Calculated properties

Q: What does PBEsol give for ScAlRu2 (Fm-3m)?
A: The v_L (polycrystal) is 6.037 km/s, the speed of sound (shear waves, polycrystal) is 3.135 km/s and the Debye temperature from elastic constants is 428.4 K.

Q: What does PBEsol give for lanthanum indium oxide (P63/mmc)?
A: The lowest zone-center optical phonon frequency (negative if imaginary) is 68.63 1/cm, the average high-frequency dielectric constant is 4.611, the directionally averaged long-wavelength refractive index is 2.147 and the Δn (n_e − n_o) is -0.024.

Q: What does r2SCAN+rVV10 give for SnMoTe4 (P-6m2)?
A: The DOS within ~0.2 eV of E_F is 0.302 states/eV per atom.

Task: estimate the HSE06 result for ZnCdSn2P3As (P1).
Answer: calculated energy gap 1.16 eV